Computed values

Sr6YSc(BO3)6 [R-3], (10-11) surface, ending in half a plane of ScO2 over O, from the bulk band edges; r2SCAN; electron affinity χ 1.65 eV
beta-HfMo<sub>2</sub>O<sub>8</sub> [C2/c, #15], (001) facet, O termination above O and O, from the bulk band edges; HSE06; ionisation energy 9.21 eV